r2SCAN+rVV10 shifted to the HSE06 gap gives trigonal Sn2CaRb3Br9 [P-3m1] a long-wavelength limit of the optical refractive index n∞ of 2.00, a high-frequency relative permittivity of 3.99, a refractive index n (λ = 589 nm) of 2.16, a Δn (long-wavelength limit) of 0.001, a double refraction for 589 nm light of 0.005 and an energy at which direct absorption first reaches 1 per micrometre of 2.69 eV.

r2SCAN+U gives tetragonal PaMnGe2O8 [I-4m2] a L* (CIELAB colour) of 38, an a* of 0.00, a color parameter b* of -5 and a metric chroma C*ab of 5.

r2SCAN+rVV10 predicts that tetragonal In3AgP2Te2 [P-4m2] has an electron band mass of 0.07 mₑ.

r2SCAN+rVV10 predicts that monoclinic HgNO4H [P21/c] (remark: elastically unstable) has a 11 component of the elastic stiffness tensor in Voigt notation of 75.7 GPa, a 12 component of the elastic stiffness tensor in Voigt notation of 31.4 GPa, a 13 component of the elastic stiffness tensor in Voigt notation of 31.9 GPa, a 22 component of the elastic stiffness tensor in Voigt notation of 71.1 GPa, a 23 component of the elastic stiffness tensor in Voigt notation of 30.4 GPa and a 33 component of the elastic stiffness tensor in Voigt notation of 50.6 GPa.

r2SCAN+rVV10 gives rhombohedral CdAg2Cs2 [R-3m] a formation enthalpy of 0.0 eV per atom.

r2SCAN+rVV10 predicts that orthorhombic Cu2CsI3 [Cmcm] has an electron DOS mass mde of 0.32 mₑ, an effective conduction band density of states (300 K) of 4.6e+18 cm^-3, a ΔE to next CB of 0.38 eV, an effective mass of holes of 1.4 mₑ, a hole DOS mass mdh of 1.3 mₑ and a VB effective density of states at 300 K of 3.8e+19 cm^-3.

r2SCAN+rVV10 gives monoclinic VTeI [P21/m] a μ0M of 0.27 T.

r²SCAN predicts that monoclinic ThCdNa2S4 [P2/m] has an EFG Vzz (Cd) of 5.16 ×10²¹ V/m², a quadrupole asymmetry parameter for cadmium of 0.47, an EFG Vzz (Th) of 11.2 ×10²¹ V/m², a quadrupole asymmetry parameter for thorium of 0.47, an absolute value of the nuclear quadrupole coupling constant of thorium of 843 MHz and a highest Th NQR frequency of 243 MHz.